First-principles data

Within DFT (r2SCAN), the (001) surface of Ba-Ir compound BaIr2 [P4332] (film 10.0 angstroms in thickness) is found to have an E_vac − EF of 3.3 eV.

Within DFT (r2SCAN), the (10-10) surface of Zr-Au-Cu compound Zr3Au3Cu2 [P-62m] (film 17.8 angstroms in thickness) is found to have an E_vac − EF of 4.4 eV.

A film, in (100) orientation, of Pd-Au compound Pd4Au5 (parent-cubic {110} orientation, thickness of about 8 Å, with replacement of the outermost gold by copper) was studied in DFT-PBEsol, where its E_vac − EF equals 4.8 eV.

Within hybrid DFT (HSE06), the (010) surface of La3Pt3Ge (lanthanum platinum germanide) [P-1] (film 10.9 angstroms in thickness) is found to have an E_vac − EF of 2.6 eV.

Within DFT (LDA), the (100) surface of CoPd5 [Cmmm] (7.6 Å film) is found to have an E_vac − EF of 5.3 eV.

Within DFT (LDA), a film, in (100) orientation, of LaPdAuGe2 (lanthanum palladium gold germanide) (≈9-Å-thick layer with the outermost Au substituted by Cd, indices in the ordered crystal's lattice basis) is found to have an E_vac − EF of 4.4 eV.

Within DFT-PBEsol, the (10-11) surface of Ba-Sr-In compound Ba3Sr2In4 [P-3m1] (film 4.6 angstroms in thickness) is found to have an E_vac − EF of 2.7 eV.

Within DFT (r2SCAN), the (110) surface of Zr-Ti-Co compound ZrTi4Co [P4/mmm] (film 6.3 angstroms in thickness) (remark: doubtful) is found to have an E_vac − EF of 4.0 eV.

Within rMS-RPBEl, the (10-10) surface of Mg-Bi compound Mg5Bi [P-62m] (film 9.6 angstroms in thickness) is found to have an E_vac − EF of 3.4 eV.

Within DFT-PBEsol, the (010) surface of AgCuAl [P21/m] (11.0 Å film) (remark: doubtful) is found to have an E_vac − EF of 4.7 eV.

The (11-20) surface of Ba-Au compound Ba3Au [R-3m] (film 11.5 angstroms in thickness) was studied in DFT (LDA), where its E_vac − EF equals 1.5 eV.

Within DFT-PBEsol, the (11-20) surface of La-Ni-Cu-Ga compound LaNiCuGa [R3m] (film 4.2 angstroms in thickness) is found to have an E_vac − EF of 3.9 eV.

A film, in (110) orientation, of Ta-W compound Ta3W (roughly 9 angstroms thick) was studied in hybrid DFT (HSE06), where its E_vac − EF equals 4.9 eV.

Within DFT-PBEsol, the (11-20) surface of Co-Au-Ag-In compound CoAu2AgIn [P3m1] (film 6.5 angstroms in thickness) (remark: doubtful: the cells may differ in a second way, such as a distortion that only some of them made, so their differences needn't come from the stated change) is found to have an E_vac − EF of 4.6 eV.

Within hybrid DFT (HSE06), the (100) surface of Sn4PSe3 [I4/mmm] (14.5 Å film) is found to have an E_vac − EF of 4.3 eV.

Within DFT (LDA), the (110) surface of K2Pd2CoS4 (potassium palladium cobalt sulfide) [Fmmm] (film 10.5 angstroms in thickness) is found to have an E_vac − EF of 4.0 eV.

The (110) surface of Co-Pt-Zn compound CoPt4Zn [P4/mmm] (film 7.7 angstroms in thickness) was studied in TASK, where its E_vac − EF equals 4.9 eV.

Within HSE12, the (110) surface of Ru-Co-Al compound Ru4CoAl5 [P4/mmm] (film 8.3 angstroms in thickness) is found to have an E_vac − EF of 4.9 eV.

The (10-10) surface of PtPd2Te6 (platinum palladium telluride) [R-3] (film 8.1 angstroms in thickness) was studied in hybrid DFT (HSE06), where its E_vac − EF equals 4.9 eV.

Within DFT-PBEsol, Ti2CO(110) [I41/amd] (film 7.5 angstroms in thickness) is found to have an E_vac − EF of 3.2 eV.

Within DFT (r2SCAN), the (101) surface of Lu-Pb compound LuPb2 [I4/mmm] (film 10.9 angstroms in thickness) is found to have an E_vac − EF of 3.8 eV.

Within BEEF-vdW, the (11-20) surface of Ba-Ir compound BaIr [P63/mmc] (film 7.9 angstroms in thickness) is found to have an E_vac − EF of 2.9 eV.

A (110) film of MoRu2Al (about 8 Å thick, with Pt for the outermost Ru) was studied in MVS, where its E_vac − EF equals 4.7 eV.

Within MS-B86bl, a (110) film of NbRhAl2 (about 8 Å thick (on the ordered crystal's own axes), with Ru for the outermost Al) is found to have an E_vac − EF of 4.6 eV.